1. Ag3AuSn2 (P-3m1): GGA-PBEsol volume 19.4 Å³ per atom
2. VPd (Pmma): r²SCAN volume 13.9 Å³ per atom